First-principles data

Cd3Mn5O12 (P1); PBE; calculated bandgap energy 0.63 eV
lithium orthoborate (R3m, rhombohedral); r2SCAN; E_f -2.39 eV atom⁻¹
BiCu3S3 (R3c); r2SCAN; net magnetization 0.00 μB per atom
K3Cr4F12 (R-3m, rhombohedral); r2SCAN+U+rVV10; crystal density 3.00 g/cm^3; E_hull (compound itself excluded from the hull) 106 meV/atom
MgAl2Se4 (P3m1, trigonal); HSEsol; calculated minimum vertical gap between the valence and conduction bands 1.61 eV; crystal density 4.04 g/cm^3
Re3Fe (P63/mmc); r2SCAN; volume per atom 13.8 Å³ per atom
CrTiP2N6 (C2/c, monoclinic); r2SCAN; maximum on-site magnetic moment 1.71 μB; spontaneous magnetization 0.00 T; magnetic energy difference ΔE = E_other − EFM (lowest-energy other order) -17 meV per magnetic atom
dicalcium cuprate (Immm, orthorhombic); r2SCAN; maximum on-site magnetic moment 0.48 μB; spontaneous magnetization 0.00 T; magnetic energy difference ΔE = E_other − EFM (lowest-energy other order) -84.5 meV per magnetic atom; vs expt.: ordered moment = 0.1 μB (for Cu, approximate value)
C15 TiFe2; r2SCAN; crystal density 6.66 g/cm^3; E_hull (compound itself excluded from the hull) -64 meV/atom; cohesion energy 4.89 eV atom⁻¹; D(EF) 0.70 per eV per atom
C8H20NCl5 (P-42m); r2SCAN+D4; calculated bandgap energy 2.16 eV
CoVO(PO4) (C2/c); a test of r2SCAN+rVV10's magnetic order (no splitting calculated); average altermagnetic spin splitting (HSE06) 0.000 eV
BaMnRhP2 (P4/nmm); r2SCAN; E_f -1.07 eV atom⁻¹